Calculated properties

BaSrTi2O6 (space group Fm-3m) by GGA-PBE -> volume 12.7 Å³ per atom
ordered Hf0.8Ti0.2Se2 (space group C2/m) by PBE+D3(BJ) -> volume 23.5 Å³ per atom
Al6SbAs5 (space group P31m) by GGA-PBEsol -> volume 23.9 Å³ per atom
In4Al3GaO12 (space group R3) by MACE-MPA-0 (machine-learned potential) -> volume 11.0 Å³ per atom
CsRb3Cl2Br2 (space group I4/mmm) by PBE+D3 -> volume 43.2 Å³ per atom
AlGaMgS4 (space group R3m) by PBE+D3(BJ) -> volume 19.9 Å³ per atom
ordered Hf0.2Zr0.6Ti0.2N (space group Imm2) by GGA-PBEsol -> volume 11.3 Å³ per atom
ordered HfSiSe0.5S0.5 (space group P4mm) by GGA-PBEsol -> volume 17.0 Å³ per atom